First-principles data

clean (111) surface of copper in comparison with amorphous SiO₂ bearing 4.1 OH per square nanometer, initial uptake of methoxo(methyl)bis(methylcyclopentadienyl)hafnium after the inhibitor butanethiol (100 Pa; a layer with a one-molecule gap in each cell wherever it stays), precursor at 10 Pa / transition-state theory on r2SCAN+rVV10 (no better than guessing on published processes) (remark: this method missed its lab check on sticking probabilities; first steps on ideal surfaces, not a film's selectivity; one patch of a glass that a learned potential made; the reference surface relaxed to a lower form; the slab has a lower form; this approach missed its lab check on selectivity; uptake on Cu(111) is rough) / log10 uptake rate on Cu(111) minus log10 uptake rate on SiO₂ at 150 °C: -37.8 / log10 uptake rate on Cu(111) minus log10 uptake rate on SiO₂ at 250 °C: -31.7